Calculated properties

formula & space group & system & method & theoretical smallest direct gap [eV] \\
\hline
ordered Ga$_{0.2}$Al$_{0.8}$N & Imm2, orthorhombic & uniaxial strain ∥ [100]: -0.5% & SCAN & 3.749 \\
TiCsO$_{6}$I & P312, trigonal & - & HLE17 & 2.275 \\